Task: estimate the DFT-PBE result for SrCuNiAs2 in F222, no. 22.
Answer: DOS near EF (about ±0.4 eV) 0.465 states/eV per atom and formation energy referenced to the I4/mmm phases of SrNi2As2 and SrCu2As2 9.912 meV per atom

Task: estimate the DFT-PBEsol result for neutral V_Zr in a sheet of Hf2ZrS6 (36-atom cell).
Answer: conduction band minimum below the vacuum level 5.2 eV